First-principles data

| formula | space group | case | theory | remark | result |
|---|---|---|---|---|---|
| C7H3F2P | P21/m | - | rVV10 | doubtful | direction-averaged hole mass mh (harmonic mean) 3.919 m_0 |
| Ti₂ScLiO₆ | #146 | - | r2SCAN+rVV10 | doubtful: it includes the strain energy of another functional's geometry | enthalpy of formation -3.37 eV atom⁻¹ |
| AlCuPt₂ | #10 | -2% uniaxial strain along [001] | AM05 | - | electronic density of states near the Fermi level (within about 0.2 eV) 0.480 states/eV per atom; Fermi velocity averaged over the Fermi surface 4.990 10⁵ m/s |
| tetragonal CHN | - | at 4 GPa | r2SCAN+D4 | - | calculated smallest valence-to-conduction band gap at the same k-point 6.165 eV |
| Ga₂InLa₆ | #189 | - | PET-OMat-S (machine-learned potential) | - | minimum optical phonon frequency ω_min at the Γ point (imaginary modes negative) 45.21 cm^-1 |
| OsPbF₆ | #148 | - | WC | - | total magnetic moment per atom 0.25 μB/atom |
| La3Al15Hf5O37 | Cc | - | MACE-MPA-0 (machine-learned potential) | - | polycrystalline shear modulus in the Voigt-Reuss-Hill approximation 63.27 GPa; isotropic Young's modulus in the Voigt–Reuss–Hill (VRH) scheme 162.5 GPa; ν_VRH 0.284; isotropic aggregate VP 6.103 km s⁻¹; polycrystalline transverse sound velocity 3.351 km s⁻¹; Debye temperature from elastic constants 495.2 K |
| Ag2InF5 | Cmcm | +1% biaxial strain in the (010) plane | r2SCAN meta-GGA | - | atomic volume 17.5 Å^3/atom |
| Pt₄FeNi₃ | #123 | - | GGA-PBEsol | - | enthalpy of formation -0.12 eV atom⁻¹ |
| Hf2VNiSi4 | Pmm2 | - | r2SCAN meta-GGA | - | density ρ 8.154 g cm⁻³; nearest-neighbor distance averaged over all atoms 2.471 Å; cell parameter a 3.838 Å; lattice parameter b 6.430 Å; lattice constant c 4.778 Å; mean V-site bond distance (CN = 12) 2.741 Å |
| Zr₂SnSe₃Te₂S | #8 | - | rev-vdW-DF2 | - | electronic density of states near the Fermi level (within about 0.2 eV) 0.319 states/eV per atom |
| Sc₄CSeS₂ | #2 | - | r2SCAN meta-GGA | - | electronic density of states near the Fermi level (within about 0.4 eV) 0.321 states/eV per atom |